Computed values

| formula | system | method | remark | shortest Mo-Mo distance within the cluster [Å] | shortest distance to a surface N atom [Å] | net Bader charge on the cluster [e] | net Hirshfeld spin moment on the cluster [μB] | adhesion energy against the free cluster frozen in this shape (positive if bound) [eV] |
|---|---|---|---|---|---|---|---|---|
| supported Mo4 cluster on SiO2(101) in the α-cristobalite phase (NH2 density 4.9 nm⁻²) | minimum-energy piled-up or vertical arrangement | r2SCAN+rVV10 | the surface is metastable, as it has a lower form | 2.17 | 2.26 | 0.00 | 0.0 | 2.94 |